{"compound": "[Hg(NH3)2(H2O)3]^2+ + NH3 <=> [Hg(NH3)3(H2O)2]^2+ + H2O (aqueous)", "method": "DLPNO-CCSD(T)/CBS//B3LYP-D4 plus ωB97M-V/SMD solvation with no outer waters", "remark": "the same calculation in ωB97M-V/SMD missed its lab check; the method's mean absolute error on like measurements is 9.5 log units", "binding constant expressed as log10 K at 25 °C": 2.8}
{"compound": "amorphous InGaZnO4 (cooled at 270 K/ps)", "system": "O atom (bonded to 1 Ga and 2 Zn; to 2 Ga and 2 Zn without the defect; 3.38 Å from the defect) at an O vacancy (charge +2; the missing O was bonded to 1 In and 2 Zn; nearest metals Zn at 2.6 Å, Zn at 2.7 Å, In at 3.1 Å, Zn at 3.5 Å and Ga at 3.6 Å)", "method": "HSE06 on r2SCAN geometries", "remark": "such values missed their lab check; a learned potential made the glass; includes a lasting rearrangement of the glass", "C_Q(¹⁷O) [MHz]": 4.37}
{"compound": "monoclinic HfO2", "system": "substitutional Ti impurity at the Hf site (TiHf), charge -1, spin 1/2, about C1 symmetry, nucleus: O with 1 Ti at 2.03 Å and 2 Hf at 2.03 to 2.09 Å, 2.03 Å from the atom with the most spin", "method": "DFT-HSE06", "p contribution to the site's PAW-sphere spin magnetisation [electrons]": -0.002}
{"compound": "the gas-phase dissociation Ir(MeCp)(C2H4)2⁺ → Ir(MeCp)(C2H4)⁺ + C2H4", "method": "ωB97M-V//ωB97X-D3(BJ)", "remark": "not checked against measurements", "fragmentation energy at 0 K [eV]": 1.90}
{"compound": "ZB GaAs", "system": "P interstitial (P_i), q = +1, defect density 1×10²⁰ cm⁻³, without phonon-carrier scattering", "method": "PBEsol (partly with r2SCAN force constants) + T-matrix and Boltzmann transport", "remark": "the same calculation in r2SCAN missed its lab check on dopants that give free carriers; the defect's scattering is probably a little low; from a small supercell, whose images affect the defect strongly", "average phonon-defect scattering rate at 0.5 THz due to force-constant changes only [ns⁻¹]": 0.75, "average phonon-defect scattering rate at 1 THz due to force-constant changes only [ns⁻¹]": 55, "average phonon-defect scattering rate at 1.5 THz due to force-constant changes only [ns⁻¹]": 65, "average phonon-defect scattering rate at 2 THz due to force-constant changes only [ns⁻¹]": 77, "average phonon-defect scattering rate at 3 THz due to force-constant changes only [ns⁻¹]": 68, "average phonon-defect scattering rate at 4 THz due to force-constant changes only [ns⁻¹]": 86}
{"compound": "cubic Y2O3", "space_group": "Ia-3", "system": "F on O's site, charge 0, spin 1/2, about C1 symmetry, nucleus: Y with 6 O at 2.24 to 2.37 Å, 3.67 Å from the atom with the most spin", "method": "DFT-HSE06", "remark": "hardly checked against measurements for such a metal; this charge is never the stable one; the orbital term is left out, and may be large; the isotropic part lacks core polarization", "A_iso(⁸⁹Y) [MHz]": -21.3, "Y-89 axial HFCC b (A∥ = a_iso + 2b) [MHz]": -2.77}
{"compound": "gas-phase reaction InH3 + H2O → InH2(OH) + H2", "method": "CCSD(T)//PBE0-D3(BJ)", "remark": "not checked against measurements; the barrier from the reactants' complex may be much higher", "Δ‡H (one step, 298 K, from separated reactants) [kJ mol⁻¹]": 51.7}
{"compound": "amorphous In-Ga oxide (In:Ga = 3:1)", "system": "O atom (bonded to 2 In and 1 Ga; to 3 In and 1 Ga without the defect; 3.48 Å from the defect) at an O vacancy (charge +2; the missing O was bonded to 2 In and 1 Ga; nearest metals In at 2.5 Å, In at 2.6 Å, Ga at 2.9 Å, Ga at 3.1 Å and In at 3.5 Å)", "method": "LAK on r2SCAN geometries", "remark": "such values missed their lab check; a learned potential made the glass", "C_Q(¹⁷O) [MHz]": 4.19}